DFT results

layered hexagonal (held flat) AlN with Ca on 8.33% of the cation sites and Hf on 8.33% of the cation sites (clamped to the wurtzite phase's (0001) plane at -1% biaxial strain, one quasi-random Al40Ca4Hf4N48 cell) was studied in r2SCAN+rVV10, where its crystal volume per cation-sublattice site equals 20.06 Å³, its c/a ratio equals 1.453 and its mean in-plane stress (tensile positive) equals -33.9 GPa.

anion-substituted WZ Zn₀.₆₇Mg₀.₃₃O ([Se] = 8.33% of anions) (stress-free, one quasi-random Zn32Mg16O44Se4 cell, lowest unconstrained path found for polarization reversal in 48 formula units) was studied in r2SCAN+rVV10, where its saddle-point volume per cation site equals 25.35 Å³, its c/a ratio at the saddle point equals 1.608 and its computed energy gap (at the transition state) equals 1.79 eV.

zinc blende GaN with Li on 4.17% of the cation sites and P on 4.17% of the cation sites (stress-free, one quasi-random Ga44Li2P2N48 cell) was studied in r2SCAN+rVV10, where its crystal volume per cation-sublattice site equals 22.38 Å³.

Within r2SCAN+rVV10, ZrO₂:(Y,Cl) in the polar Pca2₁ phase, 6.25% cation-site Y and 3.12% anion-site Cl (stress-free, one quasi-random Zr30Y2O62Cl2 cell, uniform polarization reversal with the polar and spacer layers swapping roles) (remark: the band's highest image may be no saddle; another path to the same state is lower) is found to have a saddle-point volume per cation site of 37.43 Å³ and a computed energy gap (at the transition state) of 4.71 eV.

Pbcn-phase HfO₂:Sr, 3.12% cation-site substitution, 1.56% compensating V_O and 3.12% uncompensated V_O on the O sublattice (stress-free, one quasi-random Hf31SrO61 cell) was studied in r2SCAN+rVV10 (remark: an electronic state is unsure), where its crystal volume per cation-sublattice site equals 36.20 Å³.

Pca2₁ HfO₂ with La on 6.25% and Ta on 6.25% of the cation sites ((001) film at 0% biaxial strain, one quasi-random Hf28La2Ta2O64 cell, uniform polarization reversal with oxygen crossing the cation planes, through Pbcm) was studied in r2SCAN+rVV10, where its saddle-point volume per cation site equals 33.11 Å³ and its computed energy gap (at the transition state) equals 4.16 eV.

Within r2SCAN+rVV10, Pca2₁ HfO₂ with 12.5% Gd on cation sites, compensated by vacancies on 3.12% of O sites (clamped to the polar phase's (111) plane at 0% biaxial strain, in its own lowest orientation, one quasi-random Hf28Gd4O62 cell) is found to have a crystal volume per cation-sublattice site of 34.12 Å³ and a mean in-plane stress (tensile positive) of 0.6 GPa.

polar orthorhombic ZrO₂ (space group 29) with a cation-site Ti fraction of 12.5% ((111) film at -2% biaxial strain, one quasi-random Zr28Ti4O64 cell, uniform polarization reversal with the polar and spacer layers swapping roles) was studied in r2SCAN+rVV10, where its saddle-point volume per cation site equals 33.12 Å³ and its computed energy gap (at the transition state) equals 3.51 eV.

Within r2SCAN+rVV10, Hf₀.₂₅Zr₀.₇₅O₂ + 6.25 at.% Sc (cation basis), orthorhombic Pbca, antipolar, with 1.56% of O sites empty to balance the dopant charge (stress-free, one quasi-random Zr23Hf7Sc2O63 cell) is found to have a crystal volume per cation-sublattice site of 33.49 Å³.

Pca2₁ HfO₂ with 6.25% Gd on cation sites, compensated by vacancies on 1.56% of O sites ((001) film at -3% biaxial strain, one quasi-random Hf30Gd2O63 cell, uniform polarization reversal with oxygen crossing the cation planes, through Pbcm) was studied in r2SCAN+rVV10 (remark: 4f levels left out), where its saddle-point volume per cation site equals 32.17 Å³ and its computed energy gap (at the transition state) equals 3.67 eV.

Within r2SCAN+rVV10, Pca2₁ HfO₂ with La on 9.38% and V on 9.38% of the cation sites (stress-free, one quasi-random Hf26La3V3O64 cell, lowest unconstrained path found for polarization reversal in 32 formula units) (remark: the polar phase is strongly distorted) is found to have a saddle-point volume per cation site of 34.71 Å³ and a computed energy gap (at the transition state) of 2.15 eV.

rock salt ZnO with Ga on 12.5% of the cation sites and compensating vacancies on 6.25% of the cation sites (stress-free, one quasi-random Zn39Ga6O48 cell) was studied in r2SCAN+rVV10, where its crystal volume per cation-sublattice site equals 19.04 Å³.